r2SCAN run on Ba2AlAsO6 in Fm-3m (remark: doubtful) finished: average high-frequency dielectric constant = 4.506, directionally averaged long-wavelength refractive index = 2.123